{"compound": "V6MoMn", "space_group": "P4/mmm", "method": "r2SCAN", "cell length a [Å]": 4.186, "unit cell dimension c [Å]": 5.967, "theoretical density [g/cm3]": 7.251, "mean nearest-neighbour distance [Å]": 2.555, "average distance between Mo and its 8 nearest neighbours [Å]": 2.602}
{"compound": "orthorhombic Al3 Ni2 Pt1", "space_group": "Pmmm", "system": "substitutional Ga impurity at the Al site (Ga_Al) (next to 6 Al, 6 Ni and 2 Pt), substituted fraction x = 1/12", "method": "r2SCAN", "cell length a [Å]": 2.942, "b-axis length [Å]": 5.841, "unit cell dimension c [Å]": 8.849, "mean dopant-site bond length (CN = 14) [Å]": 2.707, "volume change per atom [%]": 0.141}